First-principles data

- clean (10-10) facet of AlN, ordered monolayer of the sulfonic acid C10H5F17O3S (R-SO3H → RSO3* + H*, R = 1H,1H,2H,2H-perfluorodecyl, H* on a surface anion): optB88-vdW on rev-vdW-DF2 geometries (remark: this kind of calculation missed its lab check) grafting density σ with minimum energy per molecule (σ = 2.16, 2.59 or 3.24) 3.24 molecules/nm²
- reaction Co(tmeda)Cl2* → Co(CH3N(CH2)CH2CH2N(CH3)CH3)Cl2* + H* on Si-terminated CoSi2(111) precovered with 5.4 CH3 per nm², 1.49 nm² cell, tmeda: tetramethylethylenediamine: RPBE//rev-vdW-DF2 (remark: the surface itself rearranges; any barrier to entering the layer is left out) ETS − E(gas-phase reactant) 1.70 eV
- sapphire (Al2O3), C-Si pair (CO–SiAl), charge +2, C1 symmetry, local vibrational mode: the only one, shared by the defect's C and Si: RPBE at r2SCAN's lattice (remark: its lab check passed, but had no case like this) harmonic frequency calculated in the 80-atom host supercell with one k-point 943 cm⁻¹
- hydroxylated m-HfO2(-111) termination (per nm²: 2.3 terminal OH, 2.3 μ-OH, 2.3 H2O), surface O atom (bonded to N of the adsorbate; 1.4 Å above the adsorbate-free surface's top heavy atom) beside reacted NF3 (split into FNO (with O from the slab, with no bond to the surface) and 2 × F (on Hf)), coverage 0.76 per nm²: r2SCAN+rVV10 (remark: other products may be lower) r(O_surf–N_ads) 1.10 Å